## TiSn3O8 [I-42m]
PBEsol results
min. optical phonon freq. at Γ (imag. as negative): -104.9 1/cm
direction-averaged optical dielectric constant: 5.720

## wurtzite BP, -1% biaxial strain in the (0001) plane
PBE results
min. optical phonon freq. at Γ (imag. as negative): 216.6 1/cm
direction-averaged optical dielectric constant: 9.116
observed: unstrained BP (zinc-blende, F-43m): electronic permittivity 8.2

## MgAl2HfO6 [P4/mmm, no. 123]
r2SCAN+rVV10 results
min. optical phonon freq. at Γ (imag. as negative): -219.4 1/cm

## BaCaSn2O6 [P4/mmm, no. 123]
LDA results
min. optical phonon freq. at Γ (imag. as negative): -134.9 1/cm

## In2GaAs3 [Imm2]
PBEsol results
min. optical phonon freq. at Γ (imag. as negative): 50.23 1/cm

## HfO2 [P42/nmc, no. 137], -1% biaxial strain in the (001) plane
PET-OMat-S (machine-learned potential) results
min. optical phonon freq. at Γ (imag. as negative): 74.46 1/cm

## B2NP [P3m1, no. 156]
PET-OMAD-S (machine-learned potential) results
min. optical phonon freq. at Γ (imag. as negative): 266.5 1/cm

## GaAlAs2 [P3m1], +1.2% biaxial strain in the (0001) plane
PBE results
min. optical phonon freq. at Γ (imag. as negative): 49.27 1/cm

## WO2, sheet
PET-MAD-S 1.6 (machine-learned potential) results
min. optical phonon freq. at Γ (imag. as negative): 459.7 1/cm

## SnSSe, sheet, on the lattice of WSSe
PET-MAD-S 1.6 (machine-learned potential) results
min. optical phonon freq. at Γ (imag. as negative): 62.53 1/cm

## ordered Ta0.5Nb0.5O2 [P21/c, no. 14]
MACE-MPA-0 (machine-learned potential) results
min. optical phonon freq. at Γ (imag. as negative): -84.78 1/cm

## ordered Mg0.25Zn0.75S [P3m1, no. 156]
r2SCAN+D3(BJ)-ATM results
min. optical phonon freq. at Γ (imag. as negative): 51.94 1/cm
direction-averaged optical dielectric constant: 4.969
mean long-wavelength refractive index: 2.229
birefringence n∥ − n⊥ relative to the optic axis: -0.016

## InGaAlP3 [P3m1, no. 156]
PET-MAD-S 1.6 (machine-learned potential) results
min. optical phonon freq. at Γ (imag. as negative): 58.52 1/cm

## ZnCl2, sheet, -1% biaxial strain in its plane
PET-MAD-S 1.6 (machine-learned potential) results
min. optical phonon freq. at Γ (imag. as negative): 122.0 1/cm

## CdI2-type PtSe2, +3% biaxial strain in the (0001) plane
PBE+D3(BJ) results
min. optical phonon freq. at Γ (imag. as negative): 149.9 1/cm

## ordered Cd0.5Zn0.5Te [R3m, no. 160], -1.5% biaxial strain in the (0001) plane
bond-order (force field) results
min. optical phonon freq. at Γ (imag. as negative): 61.49 1/cm